* bare Ni(111), ordered monolayer of the phosphonic acid C12H24F3O3P (R-PO(OH)2 → RPO3H* + ½ H2, R = 12,12,12-trifluorododecyl), 4.81 molecules per nm², 1 per cell: rev-vdW-DF2 (remark: this kind of calculation missed its lab check) SAM thickness (uncoated surface's top atom to molecules' top atom, H atoms excluded) 18.2 Å
* clean Pd(111) single-crystal surface, ordered monolayer of the thiol C8H18S (R-SH → RS* + ½ H2, R = octyl), 5.09 × 10¹⁴ molecules/cm², 1 per cell: rev-vdW-DF2 (remark: this kind of calculation missed its lab check; r2SCAN+rVV10's magnetism here may be an artefact) SAM thickness (uncoated surface's top atom to molecules' top atom, H atoms excluded) 10.7 Å
* bare tetragonal SrTiO3(001), TiO2-ended, ordered monolayer of the sulfonic acid C4H10O3S (R-SO3H → RSO3* + H*, R = butyl, H* on a surface anion), 3.3 molecules per nm², 1 per cell: rev-vdW-DF2 (remark: this kind of calculation missed its lab check) SAM thickness (uncoated surface's top atom to molecules' top atom, H atoms excluded) 5.8 Å
* rutile TiO2, clean (110) surface, ordered monolayer of the carboxylic acid C12H22O2 (R-COOH → RCOO* + H*, R = undec-10-enyl, H* on a surface anion), 3.49 × 10¹⁴ molecules/cm², 2 per cell: rev-vdW-DF2 (remark: this kind of calculation missed its lab check; sensitive to the slab's thickness; protons moved, so the layer isn't quite the equation's product) SAM thickness (uncoated surface's top atom to molecules' top atom, H atoms excluded) 10.4 Å
* bare Rh(111), ordered monolayer of the carboxylic acid C3H6O2 (R-COOH → RCOO* + ½ H2, R = ethyl), 5.36 molecules per nm², 1 per cell: rev-vdW-DF2 (remark: this kind of calculation missed its lab check) SAM thickness (uncoated surface's top atom to molecules' top atom, H atoms excluded) 4.3 Å
* bare Ag(111), ordered monolayer of the phosphonic acid C11H25O3P (R-PO(OH)2 → RPO3H* + ½ H2, R = undecyl), 3.97 molecules per nm², 2 per cell: rev-vdW-DF2 (remark: this kind of calculation missed its lab check) SAM thickness (uncoated surface's top atom to molecules' top atom, H atoms excluded) 13.4 Å
* bare Re(0001), ordered monolayer of the carboxylic acid C9H18O2 (R-COOH → RCOO* + ½ H2, R = octyl), 4.36 molecules per nm², 2 per cell: rev-vdW-DF2 (remark: this kind of calculation missed its lab check) SAM thickness (uncoated surface's top atom to molecules' top atom, H atoms excluded) 10.6 Å
* clean Ir(111) single-crystal surface, ordered monolayer of the phosphonic acid C12H11O3P (R-PO(OH)2 → RPO3H* + ½ H2, R = biphenyl-4-yl), 5.24 × 10¹⁴ molecules/cm², 2 per cell: rev-vdW-DF2 (remark: this kind of calculation missed its lab check) SAM thickness (uncoated surface's top atom to molecules' top atom, H atoms excluded) 11.6 Å
* clean Ta(110) single-crystal surface, ordered monolayer of the thiol C12H10S (R-SH → RS* + ½ H2, R = biphenyl-4-yl), 3.72 × 10¹⁴ molecules/cm², 2 per cell: rev-vdW-DF2 (remark: this kind of calculation missed its lab check; a packing with broken molecules is lower, so the layer may not last) SAM thickness (uncoated surface's top atom to molecules' top atom, H atoms excluded) 9.5 Å
* clean Cu(100) single-crystal surface, ordered monolayer of the alkyne C12H5F17 (R-C≡CH → RCC* + ½ H2, R = 1H,1H,2H,2H-perfluorodecyl), 2.25 × 10¹⁴ molecules/cm², 1 per cell: rev-vdW-DF2 (remark: this kind of calculation missed its lab check) SAM thickness (uncoated surface's top atom to molecules' top atom, H atoms excluded) 9.8 Å
* unmodified MgO (100) surface, ordered monolayer of the sulfonic acid C10H5F17O3S (R-SO3H → RSO3* + H*, R = 1H,1H,2H,2H-perfluorodecyl, H* on a surface anion), 3.79 × 10¹⁴ molecules/cm², 2 per cell: rev-vdW-DF2 (remark: this kind of calculation missed its lab check) SAM thickness (uncoated surface's top atom to molecules' top atom, H atoms excluded) 15.7 Å
* clean Co(0001) single-crystal surface, ordered monolayer of the alkyne C20H38 (R-C≡CH → RCC* + ½ H2, R = octadecyl), 3.81 × 10¹⁴ molecules/cm², 1 per cell: rev-vdW-DF2 (remark: this kind of calculation missed its lab check) SAM thickness (uncoated surface's top atom to molecules' top atom, H atoms excluded) 17.3 Å
* clean β-Ga2O3 (010) surface, ordered monolayer of the phosphonic acid C6H7O3P (R-PO(OH)2 → RPO3H* + H*, R = phenyl, H* on a surface anion), 4.37 × 10¹⁴ molecules/cm², 3 per cell: rev-vdW-DF2 (remark: this kind of calculation missed its lab check; protons moved, so the layer isn't quite the equation's product) SAM thickness (uncoated surface's top atom to molecules' top atom, H atoms excluded) 6.7 Å
* (111) face of Ge with one Ge–H bond per top-layer atom, ordered monolayer of the alkene C8H8 (Ge-H* + R-CH=CH2 → Ge-CH2CH2R*, R = phenyl), 3.61 × 10¹⁴ molecules/cm², 2 per cell: rev-vdW-DF2 (remark: this kind of calculation missed its lab check) SAM thickness (uncoated surface's top atom to molecules' top atom, H atoms excluded) 6.9 Å
* unmodified NiAl (110) surface, ordered monolayer of the sulfonic acid C6H6O3S (R-SO3H → RSO3* + ½ H2, R = phenyl), 3.46 × 10¹⁴ molecules/cm², 2 per cell: rev-vdW-DF2 (remark: this kind of calculation missed its lab check) SAM thickness (uncoated surface's top atom to molecules' top atom, H atoms excluded) 6.1 Å
* bare Au(111), ordered monolayer of the sulfonic acid C6H6O3S (R-SO3H → RSO3* + ½ H2, R = phenyl), 4.58 molecules per nm², 2 per cell: rev-vdW-DF2 (remark: this kind of calculation missed its lab check; without the herringbone reconstruction) SAM thickness (uncoated surface's top atom to molecules' top atom, H atoms excluded) 7.2 Å
* hydroxylated monoclinic HfO2(001) at a bridging-OH density of 7.6 nm⁻², ordered monolayer of the silanetriol C8H20O3Si (O-H* + R-Si(OH)3 → O-Si(OH)2R* + H2O, R = octyl), 3.79 × 10¹⁴ molecules/cm², 1 per cell: rev-vdW-DF2 (remark: this kind of calculation missed its lab check; the silanes aren't cross-linked) SAM thickness (uncoated surface's top atom to molecules' top atom, H atoms excluded) 8.4 Å
* hydroxylated wurtzite ZnO(0001), with 5.6 bridging OH per nm², ordered monolayer of the silanetriol C4H12O3Si (O-H* + R-Si(OH)3 → O-Si(OH)2R* + H2O, R = butyl), 3.7 × 10¹⁴ molecules/cm², 2 per cell: rev-vdW-DF2 (remark: this kind of calculation missed its lab check; the polar slab has an unscreened field; the silanes aren't cross-linked; protons moved, so the layer isn't quite the equation's product; includes a rearrangement of the surface) SAM thickness (uncoated surface's top atom to molecules' top atom, H atoms excluded) 5.3 Å
* clean W(110) single-crystal surface, ordered monolayer of C6H6O (R-OH → RO* + ½ H2, R = phenyl), 4.04 × 10¹⁴ molecules/cm², 2 per cell: rev-vdW-DF2 (remark: this kind of calculation missed its lab check; a ring has leant over, and binds through its carbons) SAM thickness (uncoated surface's top atom to molecules' top atom, H atoms excluded) 4.1 Å
* rutile SnO2, clean (110) surface, ordered monolayer of the alcohol C18H38O (R-OH → RO* + H*, R = octadecyl, H* on a surface anion), 2.33 × 10¹⁴ molecules/cm², 1 per cell: rev-vdW-DF2 (remark: this kind of calculation missed its lab check; sensitive to the slab's thickness) SAM thickness (uncoated surface's top atom to molecules' top atom, H atoms excluded) 10.0 Å
* clean Ta-terminated θ-TaN(0001), ordered monolayer of the amine C6H7N (R-NH2 → RNH2*, R = phenyl), 3.36 × 10¹⁴ molecules/cm², 1 per cell: rev-vdW-DF2 (remark: this kind of calculation missed its lab check; a ring has leant over, and binds through its carbons) SAM thickness (uncoated surface's top atom to molecules' top atom, H atoms excluded) 3.8 Å
* pristine α-Al2O3(1-102), ordered monolayer of the amine C6H7N (R-NH2 → RNH2*, R = phenyl), 4.11 × 10¹⁴ molecules/cm², 2 per cell: rev-vdW-DF2 (remark: this kind of calculation missed its lab check) SAM thickness (uncoated surface's top atom to molecules' top atom, H atoms excluded) 4.9 Å
* bare WC(0001), ending in W, ordered monolayer of the phosphonic acid C6H7O3P (R-PO(OH)2 → RPO3H* + ½ H2, R = phenyl), 3.9 × 10¹⁴ molecules/cm², 2 per cell: rev-vdW-DF2 (remark: this kind of calculation missed its lab check) SAM thickness (uncoated surface's top atom to molecules' top atom, H atoms excluded) 7.3 Å
* unmodified RuO2 (110) surface, ordered monolayer of the sulfonic acid C6H6O3S (R-SO3H → RSO3* + H*, R = phenyl, H* on a surface anion), 5.1 × 10¹⁴ molecules/cm², 2 per cell: rev-vdW-DF2 (remark: this kind of calculation missed its lab check; r2SCAN+rVV10's magnetism here may be an artefact; not every molecule is bonded to the surface; without spin, though the layer may be magnetic) SAM thickness (uncoated surface's top atom to molecules' top atom, H atoms excluded) 6.9 Å
* unmodified GaN (10-10) surface, ordered monolayer of the sulfonic acid C8H18O3S (R-SO3H → RSO3* + H*, R = octyl, H* on a surface anion), 2.43 × 10¹⁴ molecules/cm², 2 per cell: rev-vdW-DF2 (remark: this kind of calculation missed its lab check) SAM thickness (uncoated surface's top atom to molecules' top atom, H atoms excluded) 7.4 Å
* Si(111), with one OH on each top Si atom, ordered monolayer of the aminosilane C10H17NSi (O-H* + R-SiMe2(NMe2) → O-SiMe2R* + HNMe2, R = phenyl), 2.23 × 10¹⁴ molecules/cm², 2 per cell: rev-vdW-DF2 (remark: this kind of calculation missed its lab check) SAM thickness (uncoated surface's top atom to molecules' top atom, H atoms excluded) 4.6 Å
* unmodified TiN (100) surface, ordered monolayer of the phosphonic acid C11H25O4P (R-PO(OH)2 → RPO3H* + ½ H2, R = 11-hydroxyundecyl), 4.48 × 10¹⁴ molecules/cm², 2 per cell: rev-vdW-DF2 (remark: this kind of calculation missed its lab check) SAM thickness (uncoated surface's top atom to molecules' top atom, H atoms excluded) 15.0 Å
* bare Ru(0001), ordered monolayer of the alcohol C10H5F17O (R-OH → RO* + ½ H2, R = 1H,1H,2H,2H-perfluorodecyl), 2.27 molecules per nm², 1 per cell: rev-vdW-DF2 (remark: this kind of calculation missed its lab check) SAM thickness (uncoated surface's top atom to molecules' top atom, H atoms excluded) 10.6 Å